First-principles data

Formula & Symmetry & Case & Theory & Atomic volume [A^3/atom] \\
\hline
B$_4$CoFePdPt & Pm & 1:1 superlattice & DFT (LDA) & 8.8 \\